{"formula": "SrHfO3", "sg": "Cmcm", "case": "+1.5% biaxial strain in the (010) plane", "xc": "r2SCAN", "energy relative to the unstrained cell [meV/atom]": 5.664, "mean in-plane stress, positive in tension [GPa]": 4.437}
{"formula": "HOScSe", "sg": "P21/m, no. 11", "xc": "mBEEF", "calculated band gap [eV]": 1.89}
{"formula": "AuCu3Nb4V2", "sg": "Amm2, no. 38", "xc": "PBEsol", "remark": "doubtful: it relaxed to a cell whose proportions differ from the given one's by over 8%", "volume [Å³ per atom]": 14.9}
{"formula": "PtRuScZr", "sg": "F-43m, no. 216", "case": "biaxial ε_∥ = +2%, (001) plane", "xc": "PBEsol", "density of states within about 0.2 eV of the Fermi level [states/eV per atom]": 0.632, "mean Fermi velocity [10⁵ m/s]": 4.850, "mean in-plane stress, positive in tension [GPa]": 1.508}